Calculated properties

SevenNet-0 (machine-learned potential) run on alpha-gallium(III) oxide (R-3c) finished: lowest optical phonon frequency at Γ (imaginary shown as negative) = 135.9 cm-1
r2SCAN run on AlBN2 (P3m1) finished: CBM effective mass = 0.92 m₀